rev-vdW-DF2 predicts that solid W(C4H6)(CO)4 (C4H6 has SMILES C=CC=C) (P-1 molecular solid, 2 f.u. in each primitive cell, hypothetical packing borrowed from the analogous chromium compound) has an average W–C bond length of 2.199 Å, a shortest intermolecular oxygen–hydrogen contact distance of 2.42 Å, a shortest intermolecular oxygen–carbon contact distance of 3.06 Å, a shortest intermolecular carbon–hydrogen contact distance of 2.83 Å and a shortest intermolecular tungsten–oxygen contact distance of 3.90 Å. rev-vdW-DF2 predicts that solid W(C10H9)(allyl)(CO)2 (C10H9 has SMILES Cc1cc2cccc[c-]2c1) (P21/c molecular solid, 4 f.u. in each primitive cell, hypothetical packing borrowed from the analogous molybdenum compound) has an average W–C bond length of 2.269 Å, a shortest intermolecular oxygen–hydrogen contact distance of 2.38 Å, a shortest intermolecular d(C···C) of 3.36 Å, a shortest intermolecular carbon–hydrogen contact distance of 2.80 Å and a shortest intermolecular tungsten–oxygen contact distance of 4.19 Å.